A Zn atom (bonded to 5 O; to 4 O without the defect; 2.38 Å from the defect) at an O vacancy holding two H (charge +2; as one H on metal and a hydroxyl; the missing O was bonded to 2 In, 1 Ga and 1 Zn; nearest metals Zn at 2.0 Å, Ga at 2.1 Å, In at 2.6 Å, In at 2.7 Å and Ga at 3.3 Å) in low-density non-crystalline InGaZnO$_4$ (mass density 4.75 g/cm³) was studied in LAK on r2SCAN geometries (remark: such values missed their lab check; a learned potential made the glass), where its quadrupole coupling C_Q of ⁶⁷Zn equals -20.7 MHz.